Q: What does r2SCAN give for Co<sub>2</sub>Ir in No. 71?
A: The elastic constant (C11) is 386 GPa, the elastic constant (C12) is 164 GPa, the elastic constant (C13) is 106 GPa, the elastic constant (C22) is 282 GPa, the elastic constant (C23) is 215 GPa and the elastic constant (C33) is 420 GPa.

Task: estimate the r2SCAN result for La<sub>3</sub>Ru<sub>2</sub>Cu<sub>2</sub>Ge<sub>4</sub> in No. 71.
Answer: formation energy -0.73 eV per atom